Computed values

Calculations on Ru₅Mn₃ (I4/mmm) with MACE-MPA-0 (machine-learned potential) (remark: not the ground state) yield a c44 of 155.9 GPa, a Hill-averaged Poisson ratio of 0.254, a polycrystalline longitudinal sound velocity of 5.929 km s⁻¹, a vt (polycrystal) of 3.405 km s⁻¹ and a ΘD (elastic) of 475.8 K. With PET-OMat-S (machine-learned potential), we obtain for Co5Pd3 (R3m) a lowest ω_opt(Γ) (< 0 if imaginary) of 46.49 1/cm. Calculations on BaCa₂Zn₁₁ (Immm) (sheared by +2.25% between the [001] and [100] axes) with r2SCAN yield a density of states N(E) averaged over approximately EF ± 0.4 eV of 0.330 states/eV per atom, a ΔE vs. the undeformed cell of 0.721 meV per atom and a τ of 0.532 GPa. With HSE06, we obtain for PtPd₃P (C2/m) ((001)-plane biaxial strain: +2%) a theoretical electronic band gap of 0.00 eV. Calculations on Sc3IrRhGa (I4/mmm) with r2SCAN yield a mass density of 7.969 g/cm^3, a ⟨dNN⟩ of 2.798 Å, a unit cell dimension a of 4.607 Å, a lattice parameter c of 19.62 Å and an average of the 12 shortest interatomic distances from the Ga site of 3.009 Å. With PET-OMat-S (machine-learned potential), we obtain for Y2C3 (I-43d) (-3% uniaxial strain along [110]) a V/N of 13.9 A^3/atom. With PBEsol+DMFT, we obtain for CrPd₂Zn₆ (C2/m) (keeping the CrPd₂Au₆ lattice) a theoretical electronic band gap of 0.00 eV. With LDA, we obtain for MnCu₄Al₅ (P4/mmm) a density of states N(E) averaged over approximately EF ± 0.2 eV of 0.375 states/eV per atom and a highest spin magnetic moment among all atomic sites of 0.848 μB. Calculations on Co2CuIn (P4/mmm) with r2SCAN yield a mass density of 9.043 g/cm^3, a ⟨dNN⟩ of 2.591 Å, a unit cell dimension a of 3.664 Å, a lattice parameter c of 4.052 Å and an average of the 12 shortest interatomic distances from the Co site of 2.685 Å. Calculations on ordered W₀.₅Mo₀.₅VSe₄ (Cm) ((100)-plane biaxial strain: -1.6%) with rev-vdW-DF2 yield a V/N of 19.6 A^3/atom. With HSE06+D3, we obtain for C₂Cl₄N₃P (Cmcm) ((010)-plane biaxial strain: -1.5%) a theoretical Eg^dir of 4.961 eV, a ΔE vs. the undeformed cell of 0.641 meV per atom and an average in-plane stress (tensile positive) of -0.241 GPa. Calculations on Ge5Si4C3 (Pm) (+3.6% shear strain between [001] and [010]) with r2SCAN yield a ⟨dNN⟩ of 1.988 Å, a minimum first-shell distance around C of 1.587 Å and a d_max from C to its first coordination shell of 2.116 Å. Calculations on Ca₃In₂As₄ (C2/m) with r2SCAN yield an orientationally averaged effective hole mass (harmonic average) of 0.496 m_e, a Voigt–Reuss–Hill shear modulus of 19.20 GPa, a modulus of elasticity (Hill average) of 50.38 GPa, a Hill-averaged Poisson ratio of 0.312 and a polycrystalline longitudinal sound velocity of 3.874 km s⁻¹. Calculations on Fe₇Pd₉ (I4/mmm) ((110)-plane biaxial strain: -0.5%) with MEAM (force field) (remark: not the ground state; doubtful: it relaxed to a cell whose proportions differ from the given one's by over 8%) yield a V/N of 13.7 A^3/atom. Calculations on MoPt2Al4 (R-3m) with r2SCAN yield a formation energy from the elements of -0.77 eV per atom. Calculations on Pb₃SeTe₂ (I4/mmm) (at 3 gigapascals) with PBEsol yield a V/N of 30.1 A^3/atom.